crystal  system  functional  remark  out-of-plane induced polarization at 1 MV/cm (softer sense) [μC cm⁻²]  electrostatic energy density stored at 1 MV/cm in the dielectrically softer direction along the film normal [J/cm³]
rutile TiO2 with 2 Al for Ti and 1 O vacancy in 8 formula units  lowest arrangement found, (101) film clamped to the lattice of MoO2, space group P1, the ideal rutile cell's axes, single domain at 0 K and fixed strain  DFT (PBEsol)  the same calculation in r2SCAN+rVV10 missed its lab check; the cell is polar, so this may be a frozen ferroelectric's response; r2SCAN+rVV10 missed a lab check of how strain shifts anatase's soft mode; undoped rutile TiO2 comes out much too soft  6.71  3.29
perovskite cell of 4 SrTiO3 units with 1 of its strontium atoms replaced by barium  (111) film at -2% biaxial strain, space group Pm, pseudocubic axes a ≤ b ≤ c, single domain at 0 K and fixed strain  r²SCAN+rVV10 with PBEsol's Born charges and ε∞  this method missed its lab check; functionals disagree on how polar it is; for one orientation of the dopants; seems to include a switch that may be irreversible; the cell is polar, so this may be a frozen ferroelectric's response; r2SCAN+rVV10 missed a lab check of how strain shifts anatase's soft mode; omits the quantum motion that keeps real SrTiO3 non-polar  38.07  5.69